Calculated properties

When hexagonal Mg₄RhPtSi₂ [P6̄m2, #187] is calculated with r2SCAN, the heat of formation is -0.64 eV/atom. We ran r2SCAN on LaPtSiN [P4/nmm] and found that its plasma frequency is 3.51 eV, its root-mean-square Fermi velocity is 4.68 ×10⁵ m/s, its ρλ is 19.6 ×10⁻¹⁶ Ω m², its minimum plasma frequency is 3.43 eV, its maximum plasma energy ħω_p is 3.67 eV and its ρλ along the most favorable axis is 16.9 ×10⁻¹⁶ Ω m².